RPBE gives Cl diffusion along the coherent interface of Ir(111) with Ru(0001) (matched at 1:1 surface cells, rotated by 0°, Ru strained by 0.5% and 0.5%) (remark: the same calculation in r2SCAN missed its lab check; an idealized interface) a relative energy of substitutional Cl, referenced to the most stable Cl state there of 0.00 eV and an energy of the Cl_Ir–V_Ir pair relative to the most stable Cl state there of 0.40 eV.

GGA-PBEsol predicts that chlorine diffusion along the CSL heterointerface of Mo(110) and N-terminated TaN(0001) in the WC structure (15:14 lattice match, 0.4° rotation, strains of 1.4% and -0.7% in TaN) (remark: the same calculation in r2SCAN missed its lab check; an idealized interface) has a relative energy of substitutional Cl, referenced to the most stable Cl state there of 0.00 eV, an energy of the Cl_Mo–V_Mo pair relative to the most stable Cl state there of 1.12 eV and a ΔE_int for Cl (interstitial or interstitialcy, relative to the most stable Cl state there) of 1.05 eV.